Formula, Space group, Case, Method, Remark, E_surf [J/m²]
NbW, P4/nmm, "(001) surface, 12.9 Å film", r2SCAN meta-GGA, -, 3.03
(001)-oriented Sc₂SbSe surface, Pnma, 20.2 Å film, optB88-vdW, doubtful: it includes the strain energy of another functional's geometry, 1.39